DFT results

rVV10 predicts that α-PbO (P4/nmm) (-1.5% biaxial strain in the (110) plane) has a lowest zone-center optical phonon frequency (negative if imaginary) of 81.61 cm^-1.
HSE06 hybrid DFT gives geikielite (MgTiO3) (R-3) a computed band gap Eg of 5.37 eV. As measured, MgTiO3 (R-3) has a band gap of 3.7 eV (298 K).
HSE06 hybrid DFT gives Al5N4As (I-4m2) a computed band gap Eg of 0.00 eV.
r2SCAN meta-GGA predicts that Mo3WN4 (P-3m1) has a unit-cell parameter a of 2.842 Å, a c lattice constant of 11.45 Å, a ρ of 10.94 g cm⁻³ and an average nearest-neighbor distance of 2.159 Å.
r2SCAN meta-GGA gives YAgPb2S4 (P2/m) (remark: doubtful) a hole effective mass (harmonic mean over directions) of 0.437 m0.
PET-OMat-S (machine-learned potential) predicts that GaNi3CuZr (R3m) has a formation energy per atom of -0.37 eV/atom.
DFT-LDA gives GaNiP (F-43m) a formation energy per atom of -0.40 eV/atom.
r2SCAN meta-GGA gives TiHf3S8 (R-3m) a hole effective mass (harmonic mean over directions) of 0.385 m0.
HSE06 hybrid DFT predicts that Zr3BC3 (P4/mmm) (remark: without LO-TO splitting) has an ω_max(Γ) of 1284 cm^-1.
DFT-LDA gives GaAl3N3P (Amm2) (remark: doubtful: it includes the strain energy of another functional's geometry) a formation energy per atom of -1.13 eV/atom.
DFT (PBEsol) predicts that InPt2TiCa (I-4m2) has a mean density of states in a window of roughly ±0.2 eV centred on EF of 0.926 states/eV per atom.
r2SCAN meta-GGA predicts that MoYGe (P4/nmm) (lattice parameters set to YTaGe values) (remark: doubtful; without LO-TO splitting) has an ω_max(Γ) of 238 cm^-1.
PET-OMat-S (machine-learned potential) predicts that CaMgRh2Ge2 (P-3m1) has a B0 of 80 GPa.
PET-OMAD-S (machine-learned potential) gives Sn8SrBa3 (Pmn2_1) a B0 of 24 GPa.
HSE06 hybrid DFT predicts that GaAlNAs (Pmc2_1) has a computed band gap Eg of 0.55 eV.
optPBE-vdW predicts that Si5C (P3m1) has a mean density of states in a window of roughly ±0.2 eV centred on EF of 0.060 states/eV per atom.
MACE-MPA-0 (machine-learned potential) predicts that InFe2Nb (Fm-3m) has a GH of 79.82 GPa, an E_Hill of 204.3 GPa, an elastic tensor component C11 of 228.8 GPa, an elastic tensor component C12 of 117.7 GPa, an elastic tensor component C44 of 101.8 GPa and a polycrystalline Poisson's ratio ν (Hill average) of 0.280.
r2SCAN meta-GGA gives PbZnSr2Te4 (P2/m) a volume per atom of 33.7 A^3/atom.
HSE06 hybrid DFT predicts that Ag2BaF8 (I422) (remark: doubtful) has a hole effective mass (harmonic mean over directions) of 3.107 m0.
WC predicts that Mg2SeTe (R-3m) (ε_biax = -2.4% in the (0001) plane) has a volume per atom of 22.7 A^3/atom.
r2SCAN meta-GGA gives Mg2PtZn3 (R-3m) a volume per atom of 15.9 A^3/atom.
r2SCAN meta-GGA predicts that FeS (P4/nmm) has a mean density of states in a window of roughly ±0.2 eV centred on EF of 0.449 states/eV per atom and a Fermi-surface average of vF of 3.546 10⁵ m/s.
r2SCAN meta-GGA gives MgZn2S2Te (P3m1) (remark: without LO-TO splitting) an ω_max(Γ) of 344 cm^-1.
HSE06 hybrid DFT gives Al3InP2As2 (P-4m2) (+2% strain applied along the [110] axis) a computed band gap Eg of 1.98 eV.